crystal	system	method	remark	electromechanical coupling kt² [%]
wurtzite GaN doped with 33.3% In on the cation sites	(0001) film, biaxial strain ε = +3%, one quasi-random cation arrangement in a Ga₃₂In₁₆N₄₈ cell	PBEsol	not checked against measurements	5.5
wurtzite Al₀.₇₅Sc₀.₂₅N doped with 16.7% La on the cation sites	(0001) film, biaxial strain ε = -2%, one quasi-random cation arrangement in an Al₂₈Sc₁₂La₈N₄₈ cell	PBEsol	the same calculation in r2SCAN+rVV10 missed its lab check	6.8
wurtzite GaN with In on 16.7% of the cation sites	(0001) film at +1% biaxial strain, one quasi-random Ga40In8N48 cell	r2SCAN+rVV10	not checked against measurements	2.9
wurtzite AlN doped with 8.33% La on the cation sites	(0001) film, biaxial strain ε = +1%, one quasi-random cation arrangement in an Al₄₄La₄N₄₈ cell	r2SCAN+rVV10	this method missed its lab check	8.2
wurtzite AlN with Ca on 18.8% of the cation sites and compensating vacancies on 6.25% of the N sites	stress-free, one quasi-random Al39Ca9N45 cell	r2SCAN	the same calculation in r2SCAN+rVV10 missed its lab check	4.9
wurtzite AlN with Zn on 8.33% of the cation sites and Ti on 8.33% of the cation sites	(0001) film at -3% biaxial strain, one quasi-random Al40Zn4Ti4N48 cell	PBEsol	the same calculation in r2SCAN+rVV10 missed its lab check	3.3
wurtzite GaN with 2.08% Li and 4.17% Ti on the cation sublattice	zero pressure, one Ga₄₅Ti₂LiN₄₈ SQS	HSE06	not checked against measurements	1.7
wurtzite GaN doped with 16.7% Sc on the cation sites	(0001) film, biaxial strain ε = +3%, one quasi-random cation arrangement in a Ga₄₀Sc₈N₄₈ cell	r2SCAN	not checked against measurements	10.4
wurtzite AlN doped with 8.33% In on the cation sites	(0001) film, biaxial strain ε = 0%, one quasi-random cation arrangement in an Al₄₄In₄N₄₈ cell	LDA	the same calculation in r2SCAN+rVV10 missed its lab check	7.1
wurtzite ZnO doped with 66.7% Mg on the cation sites	(0001) film, biaxial strain ε = +2%, one quasi-random cation arrangement in a Mg₃₂Zn₁₆O₄₈ cell	r2SCAN	not checked against measurements	38.1
wurtzite GaN doped with 8.33% In on the cation sites	(0001) film, biaxial strain ε = +1%, one quasi-random cation arrangement in a Ga₄₄In₄N₄₈ cell	PBEsol	not checked against measurements	2.3
wurtzite AlN with 25% Mg and 12.5% Ta on the cation sublattice	(0001) film, biaxial strain ε = -2%, one quasi-random cation arrangement in an Al₃₀Mg₁₂Ta₆N₄₈ cell	PBEsol	the same calculation in r2SCAN+rVV10 missed its lab check	8.4
wurtzite BeO doped with 41.7% Mg on the cation sites	zero pressure, one Be₂₈Mg₂₀O₄₈ SQS	HSE06	not checked against measurements	18.7
wurtzite AlN doped with 8.33% Gd on the cation sites	(0001) film, biaxial strain ε = 0%, one quasi-random cation arrangement in an Al₄₄Gd₄N₄₈ cell	PBEsol	the same calculation in r2SCAN+rVV10 missed its lab check	8.9
wurtzite GaN doped with 8.33% La on the cation sites	(0001) film, biaxial strain ε = -3%, one quasi-random cation arrangement in a Ga₄₄La₄N₄₈ cell	r2SCAN	not checked against measurements	0.5
wurtzite ZnO with Y on 8.33% of the cation sites and compensating vacancies on 4.17% of the cation sites	stress-free, one quasi-random Zn42Y4O48 cell	r2SCAN	not checked against measurements; functionals disagree widely	4.2
wurtzite Al₀.₆₇Sc₀.₃₃N doped with 8.33% Y on the cation sites	(0001) film, biaxial strain ε = -3%, one quasi-random cation arrangement in an Al₂₈Sc₁₆Y₄N₄₈ cell	PBEsol	the same calculation in r2SCAN+rVV10 missed its lab check	11.1
wurtzite Al₀.₆₇Sc₀.₃₃N doped with 16.7% Ga on the cation sites	(0001) film, biaxial strain ε = -2%, one quasi-random cation arrangement in an Al₂₄Sc₁₆Ga₈N₄₈ cell	r2SCAN+rVV10	this method missed its lab check	8.6
wurtzite AlN with 25% Zn and 25% Ge on the cation sublattice	zero pressure, one Al₂₄Zn₁₂Ge₁₂N₄₈ SQS	PBEsol	the same calculation in r2SCAN+rVV10 missed its lab check	2.7
wurtzite Al₀.₇₅Sc₀.₂₅N doped with 4.17% Y on the cation sites	zero pressure, one Al₃₄Sc₁₂Y₂N₄₈ SQS	HSE06	the same calculation in r2SCAN+rVV10 missed its lab check	16.5
wz-Al₀.₆₇Sc₀.₃₃N with Ge and compensating vacancies on 12.5% and 4.17% of the cation lattice sites, respectively	zero pressure, one Al₂₄Sc₁₆Ge₆N₄₈ SQS	r2SCAN	the same calculation in r2SCAN+rVV10 missed its lab check	16.5
wurtzite Al₀.₇₅Sc₀.₂₅N doped with 8.33% B on the cation sites	(0001) film, biaxial strain ε = +3%, one quasi-random cation arrangement in an Al₃₂Sc₁₂B₄N₄₈ cell	r2SCAN+rVV10	this method missed its lab check	31.0
wurtzite AlN with Sc on 33.3% of the cation sites	(0001) film at +2% biaxial strain, one quasi-random Al32Sc16N48 cell	PBEsol	the same calculation in r2SCAN+rVV10 missed its lab check	39.6
wurtzite Al₀.₇₅Sc₀.₂₅N doped with 8.33% Ga on the cation sites	(0001) film, biaxial strain ε = +3%, one quasi-random cation arrangement in an Al₃₂Sc₁₂Ga₄N₄₈ cell	PBEsol	the same calculation in r2SCAN+rVV10 missed its lab check	33.3
wurtzite AlN with Mg on 12.5% of the cation sites and Hf on 12.5% of the cation sites, with the dopants filling adjacent basal planes in turn	stress-free, Al36Mg6Hf6N48 cell	PBEsol	the same calculation in r2SCAN+rVV10 missed its lab check	6.5
wurtzite GaN with 8.33% Zn and 8.33% Hf on the cation sublattice	(0001) film, biaxial strain ε = -2%, one quasi-random cation arrangement in a Ga₄₀Zn₄Hf₄N₄₈ cell	r2SCAN+rVV10	not checked against measurements	1.6
wurtzite GaN with 25% Sr and 25% Ge on the cation sublattice	zero pressure, one Ga₂₄Sr₁₂Ge₁₂N₄₈ SQS	r2SCAN+rVV10	not checked against measurements; the gap is narrow, which makes responses unsure	2.6
wz-Al₀.₇₅Sc₀.₂₅N with Si and compensating vacancies on 18.8% and 6.25% of the cation lattice sites, respectively	zero pressure, one Al₂₄Sc₁₂Si₉N₄₈ SQS	PBEsol	the same calculation in r2SCAN+rVV10 missed its lab check	24.0
wurtzite Al₀.₇₅Sc₀.₂₅N doped with Ca on 6.25% of cation sites and charge-compensated by vacancies on 2.08% of the N sites	zero pressure, one Al₃₃Sc₁₂Ca₃N₄₇ SQS	LDA	the same calculation in r2SCAN+rVV10 missed its lab check	21.5
wurtzite Al₀.₆₇Sc₀.₃₃N doped with 50% Ga on the cation sites	zero pressure, one Ga₂₄Sc₁₆Al₈N₄₈ SQS	LDA	the same calculation in r2SCAN+rVV10 missed its lab check	13.0
wurtzite GaN with 12.5% Sr and 12.5% Sn on the cation sublattice	zero pressure, one Ga₃₆Sr₆Sn₆N₄₈ SQS	r2SCAN	not checked against measurements; the gap is narrow, which makes responses unsure	1.6
wurtzite Al₀.₇₅Sc₀.₂₅N doped with 2.08% La on the cation sites	zero pressure, one Al₃₅Sc₁₂LaN₄₈ SQS	r2SCAN	the same calculation in r2SCAN+rVV10 missed its lab check	14.1